| Formula | System | Method | Remark | Result |
|---|---|---|---|---|
| disordered RuO2 layer on Ru(0001), with 3.8 OH per nm² (a model of ruthenium's native oxide) | reaction Ru(tmm)(CO)3 → Ru(tmm)(CO)2* + CO (Ru(tmm)(CO)3 = tricarbonyl(trimethylenemethane)ruthenium), 1.57 nm² cell, gas at 10 Pa | transition-state theory on rev-vdW-DF2//r2SCAN+rVV10 | this method missed its lab check on sticking probabilities; its electronic state is in doubt; one patch of a glass that a learned potential made; other bonds change too; with estimated vibrations | log10 γ (γ = reaction probability per collision) at 250 °C -11.4 |
| B-ditantalum pentoxide | chlorine dopant on an oxygen site (Cl_O), on the 4e site with 2 Ta neighbours at a mean 1.91 Å | DD-RSH-CAM | this method missed its lab check | transition level ε(+/0) measured from the VBM 5.14 eV; transition level ε(+/0) measured down from the CBM 0.51 eV |
| the reaction SiI2OC(CH3)(CHC(CH3)(O))* → acac* + SiI2* on Ni/Si-terminated NiSi(111) | acac: acetylacetonate | optB88-vdW//rev-vdW-DF2 | the same calculation in rev-vdW-DF2 missed its lab check | energy barrier for the surface reaction from the adsorbed initial state 0.88 eV |
| H-covered Si(001)-(2×1) with rebonded SB step edges, apart from the reacting sites | reaction H2S(g) → SH* + H* (dissociative adsorption) at two neighbouring rebonded atoms at a step's foot (bare Si and bare Si), 4.73 nm² cell | transition-state theory on RPBE//r2SCAN+rVV10 | r2SCAN+rVV10 missed its lab check on barriers; a lower path may exist; the saddle may be that of another motion | log10 of the reaction rate per free site in s⁻¹ from the gas at 1 Torr and 1000 °C 3.8 |
| bare InN(10-10) | neutral O atom on N's site, 1.61 nm² cell | RPBE//r2SCAN+rVV10 | r2SCAN+rVV10 missed its lab check | E_seg(6→surface), negative = favourable -0.66 eV; segregation energy from the sixth atomic layer to the second atomic layer, negative if favourable 0.14 eV; segregation energy from the sixth atomic layer to the third atomic layer, negative if favourable -0.24 eV; ΔE_seg (L6 → L4), <0 favourable 0.00 eV |
| gas-phase reaction [BeEt2]2 → 2 BeEt2 | - | PBE0-D3(BJ) | not checked against measurements | ΔH_298K of dissociation 113.1 kJ mol⁻¹; entropy of reaction, ΔS_rxn (T = 298 K, P = 1 bar) 203 J/(mol K) |
| (1,3-cyclohexadiene)(methylcyclopentadienyl)iridium adsorbed on α-cristobalite SiO2(101) with 4.9 single silanols per nm² | coverage 0.61 per nm², intact | ωB97M-V//r2SCAN+rVV10 | the same calculation in r2SCAN+rVV10 missed its lab check | energy of adsorption, negative when adsorption is favorable -0.97 eV |
| gaseous ZnCl2(PH3) | name: dichloro(phosphine)zinc | binary-encounter-Bethe (BEB) theory on Hartree-Fock orbitals with an ωB97M-V threshold | not checked against measurements | electron-impact total ionization cross section (TICS) at 12 eV 0.292 Å²; electron-impact total ionization cross section (TICS) at 15 eV 2.02 Å²; electron-impact total ionization cross section (TICS) at 20 eV 5.21 Å²; electron-impact total ionization cross section (TICS) at 30 eV 9.44 Å²; electron-impact total ionization cross section (TICS) at 50 eV 12.8 Å²; electron-impact total ionization cross section (TICS) at 70 eV 13.4 Å² |